- O vacancy near the nitrided SiO₂/Si(001) interface, d = 0.1 Å from interface 1 into a-SiO₂, local coordination 2 × Si: TASK (remark: one site in one model; shallow levels aren't counted) stable charge q for EV ≤ EF ≤ EC of Si 0.00 e
- WO3 (P21/c), Se on O's site, on the 4e site with 2 W neighbours at a mean 1.97 Å: DD-RSH-CAM (remark: this charge state isn't settled) closest selenium–tungsten distance, charge state 0 2.28 angstrom, off-center distance of the Se dopant, charge state 0 0.89 angstrom